{"compound": "cubic Cu", "space_group": "Fm-3m", "system": "pair of substitutional Mn and Ti atoms on the Cu sublattice, 108-site supercell, pair separation 2.67 Å, ideal site separation 2.53 Å, 4 common host neighbors, antiparallel spins", "method": "PBEsol on rescaled r2SCAN geometries", "remark": "the same calculation in r2SCAN missed its lab check on indium's pairs in Cu and Ag", "binding energy of the complex (positive if association is favoured) [eV]": -0.006}
{"compound": "hexagonal Ru", "space_group": "P6_3/mmc", "system": "pair of boron and hydrogen interstitials, supercell of 96 sites, d(B–H) = 4.26 Å, no host neighbors in common, CN(B–Ru) = 6, CN(H–Ru) = 6", "method": "r2SCAN", "remark": "not checked against measurements", "binding energy of the complex (positive if association is favoured) [eV]": 0.021}
{"compound": "cubic Mo", "space_group": "Im-3m", "system": "interstitial hydrogen atom paired with a substitutional phosphorus atom on the molybdenum site, 108-site supercell, pair distance 2.08 Å, no shared host neighbors, H coordinated to 3 Mo", "method": "r2SCAN", "remark": "not checked against measurements", "binding energy of the complex (positive if association is favoured) [eV]": -0.122}